Relaxed structures from a DFT study of an ordered monolayer of the alkyne C10H18 (Ge-H* + R-C≡CH → Ge-CH=CHR*, R = octyl) on Ge(111), with one H on each top Ge atom

They can include metastable forms, forms that only their symmetry keeps from distorting, and reference structures, such as a clean host or a free molecule. Many lattices were held, and may come from another functional. Learned potentials proposed many of the starting structures, and made any amorphous part.

A slab (20 C, 18 Ge and 42 H atoms), relaxed in rev-vdW-DF2 with the first 9 atoms held:
80
Lattice="1.9999 10.3921 0 -3.9999 0 0 0 0 42" pbc="T T F"
H 0 0 1
H -2 3.464 1
H 0 6.928 1
Ge 0 0 2.541
Ge -2 3.464 2.541
Ge 0 6.928 2.541
Ge 0 2.309 3.358
Ge -2 5.773 3.358
Ge 0 9.237 3.358
Ge -0.009 2.299 5.815
Ge -2.007 5.764 5.824
Ge 0.009 9.222 5.821
Ge -2.011 1.14 6.645
Ge -0.01 4.605 6.663
Ge -1.989 8.072 6.676
Ge -2.008 1.125 9.1
Ge 0.015 4.582 9.129
Ge -1.967 8.068 9.147
Ge -1.984 3.423 9.94
Ge 0.038 6.894 9.931
Ge 1.987 10.38 9.953
H 0.05 6.889 11.497
C -0.155 0.057 11.906
C -2.117 3.356 11.893
H -0.527 1.009 12.311
H -2.859 2.643 12.284
H -1.549 8.467 12.311
H -0.703 4.851 12.4
C -1.905 9.42 12.729
C -1.445 4.125 12.762
C -1.656 4.09 14.247
C -2.086 9.416 14.222
H 0.947 5.752 14.275
H -1.481 0.671 14.379
H -2.385 3.295 14.494
H 1.189 8.614 14.475
H 0.205 1.129 14.641
H -1.383 6.212 14.629
H -1.136 9.085 14.692
H -0.71 3.817 14.756
C -2.144 5.43 14.82
C -0.54 0.337 14.855
C -2.437 5.339 16.318
C -0.748 0.22 16.366
H 0.197 7.018 16.402
H -2.095 1.904 16.536
H 0.797 4.556 16.488
H 0.49 9.834 16.568
H -1.53 4.988 16.847
H -2.134 7.425 16.814
H -1.815 10.249 16.843
H -0.404 2.302 16.859
C 1.088 6.649 16.946
C -1.179 1.527 17.031
C 0.754 6.511 18.432
C -1.439 1.39 18.531
H -0.572 8.219 18.536
H -0.037 5.745 18.558
H -2.22 0.623 18.695
H -2.769 3.09 18.69
H -0.527 1.004 19.029
H -1.08 3.463 19.049
H -2.362 6.118 18.97
H 1.1 8.576 18.978
C 0.302 7.816 19.086
C -1.867 2.697 19.2
C -0.06 7.665 20.564
C -2.157 2.554 20.695
H -0.863 6.911 20.664
H -1.368 9.408 20.673
H -2.941 1.788 20.839
H 0.504 4.269 20.856
H 0.808 7.257 21.114
H -1.257 2.166 21.207
C -0.505 8.978 21.208
H 0.303 9.727 21.184
C -2.595 3.866 21.346
H -1.806 4.632 21.265
H -0.8 8.838 22.26
H -2.824 3.734 22.415

A slab (20 C, 18 Ge and 42 H atoms), relaxed in rev-vdW-DF2 with the first 9 atoms held:
80
Lattice="1.9999 10.3921 0 -3.9999 0 0 0 0 42" pbc="T T F"
H 0 0 1
H -2 3.464 1
H 0 6.928 1
Ge 0 0 2.541
Ge -2 3.464 2.541
Ge 0 6.928 2.541
Ge 0 2.309 3.358
Ge -2 5.773 3.358
Ge 0 9.237 3.358
Ge 0.003 2.291 5.818
Ge -2.003 5.755 5.824
Ge -0.002 9.223 5.819
Ge -1.996 1.138 6.659
Ge -0.005 4.596 6.666
Ge -2.004 8.067 6.659
Ge -1.98 1.116 9.121
Ge -0.02 4.57 9.133
Ge -2.011 8.057 9.122
Ge -0.014 6.89 9.908
Ge -2.025 3.418 9.959
Ge -1.978 10.356 9.956
H -0.023 6.905 11.472
C -2.087 3.351 11.92
C 1.987 10.372 11.913
H 0.325 4.719 12.179
H -1.978 8.283 12.216
H -0.046 0.976 12.373
H -1.375 2.673 12.412
C -2.957 4.045 12.667
C -2.03 9.276 12.684
C -3.093 3.973 14.16
C -2.14 9.254 14.185
H -0.007 5.928 14.293
H -1.396 0.602 14.388
H -0.01 3.396 14.401
H 1.088 8.506 14.458
H -3.676 0.933 14.634
H -2.25 3.407 14.599
H -1.198 8.847 14.61
H -2.285 5.919 14.697
C -0.473 0.196 14.848
C 0.775 5.35 14.825
C 0.413 5.25 16.307
C -0.666 0.083 16.361
H -0.512 4.648 16.408
H -0.557 7.179 16.427
H -2.023 1.756 16.542
H 0.571 9.703 16.578
H -0.325 2.177 16.798
H -2.8 4.685 16.844
H -1.729 10.114 16.829
H 1.136 7.194 16.938
C -1.085 1.401 17.013
C 0.203 6.601 16.99
C -0.241 6.469 18.447
C -1.289 1.296 18.524
H -1.17 5.867 18.489
H -1.227 8.391 18.569
H -2.036 0.507 18.738
H -2.677 2.947 18.693
H -0.347 0.957 18.997
H -0.989 3.395 18.962
H 0.518 5.892 19.01
C -0.479 7.809 19.142
H 0.452 8.408 19.119
C -1.738 2.606 19.171
H -1.882 7.062 20.605
C -0.956 7.665 20.589
C -1.953 2.498 20.682
H -1.954 9.599 20.721
H -2.704 1.712 20.884
H 0.655 4.167 20.866
H -1.017 2.154 21.16
H -1.648 4.605 21.163
H -0.208 7.087 21.164
C -2.401 3.815 21.315
C -1.204 9.008 21.273
H -0.28 9.607 21.319
H -1.572 8.88 22.303
H -2.563 3.712 22.399

A slab (20 C, 18 Ge and 42 H atoms), relaxed in rev-vdW-DF2 with the first 9 atoms held:
80
Lattice="1.9999 10.3921 0 -3.9999 0 0 0 0 42" pbc="T T F"
H 0 0 1
H -2 3.464 1
H 0 6.928 1
Ge 0 0 2.541
Ge -2 3.464 2.541
Ge 0 6.928 2.541
Ge 0 2.309 3.358
Ge -2 5.773 3.358
Ge 0 9.237 3.358
Ge 0.002 2.31 5.822
Ge -2.004 5.766 5.824
Ge -0.007 9.233 5.815
Ge -1.998 1.149 6.652
Ge -0.005 4.618 6.68
Ge -2.009 8.078 6.652
Ge -1.976 1.121 9.112
Ge -1.981 8.074 9.112
Ge -0.003 4.619 9.154
Ge -2.003 3.428 9.916
Ge 0.02 6.938 9.963
Ge -1.972 10.372 9.953
H -2.01 3.388 11.481
C -0.103 7.007 11.926
C -1.996 10.326 11.914
H -1.523 5.456 12.118
H 0.108 2.018 12.241
H 0.481 7.783 12.441
H -2.057 9.328 12.366
C -0.927 6.221 12.635
C 0.028 1.021 12.698
C -1.172 6.298 14.114
C -0.062 1.025 14.2
H -1.925 4.277 14.245
H -2.157 6.783 14.278
H 0.626 9.717 14.386
H -0.803 1.795 14.497
H -3.1 1.391 14.619
H -0.422 6.952 14.598
H -1.665 9.323 14.608
H -0.225 4.432 14.708
C -1.212 4.924 14.795
C 1.567 10.083 14.843
C -1.631 5.012 16.262
H -2.59 5.564 16.329
H -2.516 3.043 16.378
C 1.392 10.174 16.359
H 0.001 8.526 16.515
H -1.349 0.57 16.598
H -3.657 0.11 16.825
H -0.894 5.623 16.822
H -2.311 8.067 16.767
H -0.831 3.103 16.912
C -1.79 3.656 16.948
C 0.946 8.856 16.992
C -2.259 3.776 18.399
H 0.796 4.353 18.427
H -3.201 1.832 18.518
C 0.741 8.947 18.505
H -0.661 7.305 18.651
H 0.002 9.741 18.725
H 1.022 6.841 18.928
H -1.523 4.375 18.972
H 1.686 9.271 18.982
H -1.525 1.855 19.079
C -2.47 2.432 19.095
C 0.278 7.635 19.138
C -2.959 2.571 20.538
H 0.1 3.152 20.545
C 0.053 7.733 20.648
H 0.088 0.613 20.671
H -1.344 6.067 20.811
H -0.697 8.519 20.852
H -2.229 3.169 21.115
H 0.349 5.622 21.115
H 0.987 8.071 21.135
C -3.181 1.225 21.227
H -2.243 0.649 21.285
C -0.403 6.413 21.268
H -3.562 1.35 22.253
H -0.573 6.508 22.352

A slab (10 C, 12 Ge and 22 H atoms), relaxed in rev-vdW-DF2 with the first 6 atoms held:
44
Lattice="0 6.9281 0 -3.9999 0 0 0 0 42" pbc="T T F"
H 0 0 1
H -2 3.464 1
Ge 0 0 2.541
Ge -2 3.464 2.541
Ge 0 2.309 3.358
Ge -2 5.773 3.358
Ge -3.994 2.305 5.819
Ge -2.009 5.762 5.822
Ge -1.992 1.142 6.653
Ge -0.011 4.606 6.676
Ge -1.973 1.137 9.112
Ge -3.971 4.586 9.147
Ge -3.969 6.91 9.92
Ge -1.968 3.424 9.969
H -3.96 0.039 11.483
C -2.148 3.453 11.92
H -2.961 2.841 12.34
H -0.667 4.91 12.292
C -1.467 4.288 12.719
H -3.082 6.208 13.749
H -1.401 6.678 13.992
C -1.756 4.545 14.168
C -2.193 6.006 14.376
H -2.542 3.855 14.528
H -0.852 4.354 14.782
H -3.796 1.103 15.363
H -2.109 1.55 15.631
C -2.501 6.361 15.83
C -2.918 0.894 16.005
H -3.304 5.699 16.21
H -1.613 6.153 16.459
H -0.535 2.938 16.971
H -2.851 3.387 17.26
C -3.247 1.267 17.451
C -3.664 2.728 17.622
H -0.056 0.61 17.825
H -2.368 1.059 18.093
H -1.313 4.782 18.58
H -3.633 5.245 18.931
C -0.012 3.099 19.065
C -0.445 4.557 19.22
H -0.816 2.43 19.424
H -3.139 2.898 19.714
H -0.726 4.791 20.259

A slab (10 C, 12 Ge and 22 H atoms), relaxed in rev-vdW-DF2 with the first 6 atoms held:
44
Lattice="0 6.9281 0 -3.9999 0 0 0 0 42" pbc="T T F"
H 0 0 1
H -2 3.464 1
Ge 0 0 2.541
Ge -2 3.464 2.541
Ge 0 2.309 3.358
Ge -2 5.773 3.358
Ge -0.006 2.31 5.815
Ge -1.998 5.763 5.826
Ge -2.007 1.148 6.639
Ge -3.997 4.608 6.69
Ge -1.971 1.11 9.086
Ge -3.992 4.583 9.168
Ge -1.993 3.399 9.943
Ge -3.967 6.898 9.937
H -2.008 3.358 11.509
C -0.226 0.211 11.854
H -0.359 1.266 12.129
H -0.318 5.131 12.512
C -0.439 6.192 12.778
H -2.085 1.278 13.749
H -0.429 1.645 14.242
C -0.901 6.462 14.187
H -1.765 5.798 14.395
C -1.29 0.985 14.46
H -0.116 6.135 14.901
H -2.945 2.999 15.394
H -1.27 3.366 15.812
C -1.756 1.261 15.888
H -2.622 0.618 16.135
C -2.131 2.73 16.096
H -0.955 0.982 16.601
H -3.759 4.796 17.008
H -2.076 5.178 17.384
C -2.559 3.072 17.522
C -2.929 4.545 17.698
H -3.42 2.44 17.811
H -1.743 2.81 18.223
H -0.562 6.638 18.595
H -2.886 0.12 19.019
C -3.336 4.914 19.126
C -3.729 6.384 19.271
H -0.178 4.27 19.438
H -2.504 4.68 19.815
H -0.049 6.623 20.298

A slab (10 C, 12 Ge and 22 H atoms), relaxed in rev-vdW-DF2 with the first 6 atoms held:
44
Lattice="0 6.9281 0 -3.9999 0 0 0 0 42" pbc="T T F"
H 0 0 1
H -2 3.464 1
Ge 0 0 2.541
Ge -2 3.464 2.541
Ge 0 2.309 3.358
Ge -2 5.773 3.358
Ge -0.001 2.296 5.821
Ge -1.996 5.775 5.817
Ge -3.996 4.606 6.639
Ge -2.001 1.147 6.687
Ge -3.997 4.639 9.088
Ge -1.988 1.155 9.162
Ge -1.999 3.485 9.912
Ge -3.992 6.918 9.975
H -2.011 3.516 11.478
C -0.17 6.592 11.898
H -3.826 5.597 12.211
H -1.167 1.443 12.458
C -0.818 0.448 12.771
H -1.761 4.967 13.725
C -1.181 0.061 14.182
H -0.113 5.098 14.338
H -2.204 0.438 14.377
C -1.137 5.49 14.476
H -0.539 0.613 14.9
H -2.475 3.221 15.326
H -0.803 3.126 15.884
C -1.628 5.13 15.878
C -1.773 3.621 16.085
H -2.602 5.619 16.066
H -0.934 5.544 16.636
H -3.152 1.349 16.902
H -1.485 1.214 17.46
C -2.264 3.235 17.48
C -2.443 1.728 17.665
H -3.225 3.746 17.685
H -1.555 3.617 18.241
H -3.814 6.351 18.474
C -2.943 1.336 19.056
H -2.154 6.229 19.09
C -3.113 6.754 19.224
H -3.905 1.845 19.253
H -2.238 1.718 19.818
H -3.503 6.494 20.22
